When vanadium on the Nb site in Ti3NbGe8 (C222) (1 in 4) is calculated with BEEF-vdW, the DOS within ~0.4 eV of E_F is 0.354 states/eV per atom.

We ran MACE-MPA-0 (machine-learned potential) on MgLa2Co2 (Immm) (remark: doubtful: it relaxed to a cell whose proportions differ from the given one's by over 8%) and found that its formation energy is -0.1 eV atom⁻¹.

We ran HLE16 on KZrSe2F (P2_1/m) (remark: doubtful) and found that its effective mass of electrons is 1.11 m_0.

When Ba2MnAs2O8 (P-1) is calculated with OFR2, the largest single-site spin moment (m_max) is 4.466 μ_B.

We ran vdW-DF-C09 on the (1 1 0) facet of monoclinic V6C5 (C2/m) (12.5 Å film) (remark: doubtful: it includes the strain energy of another functional's geometry) and found that its surface energy is 3.5 J m⁻².

When Al4CO4 (Cmc21) is calculated with r2SCANh, the calculated maximum gap around the Fermi energy is 5.059 eV and the calculated energy gap between occupied and unoccupied states is 5.059 eV.

We ran PBEsol on a (100)-oriented film of ZrAuCu (about 8 Å thick, with Ti for the outermost Au) and found that its net spin moment is 0.0 Bohr magnetons per atom.

We ran PBEsol on the (1 0 0) facet of RbSrCl2Br (P4/mbm) (7.6 Å film) and found that its ionization potential (IP) is 6.7 eV.

When cubic ZrAl3 is calculated with r2SCAN+SOC, the DOS within ~0.4 eV of E_F is 0.403 states/eV per atom.

When the (1 0 1) facet of Rb2VF2Br4 (I4/mmm) (11.6 Å film) is calculated with HSE06, the net spin moment is 0.1 Bohr magnetons per atom.

When the (010) surface of BaMgF4 (Cmcm) (21.6 Å film) is calculated with HISS+SOC, the electron affinity χ is 0.8 eV.

When the Sn_{Bi} defect in Pd3Bi2S2 (I2_13) (1 in 8) is calculated with r²SCAN, the DOS within ~0.4 eV of E_F is 0.272 states/eV per atom.